| crystal | symmetry | theory | remark | result |
|---|---|---|---|---|
| NbFeBiSrO₆ | R3 | optB88-vdW+U | - | maximum site-projected spin moment 3.728 Bohr magnetons |
| PtMn7 | P-6m2 | RPA@PBEsol | doubtful: it includes the strain energy of another functional's geometry | formation enthalpy -0.03 eV/atom |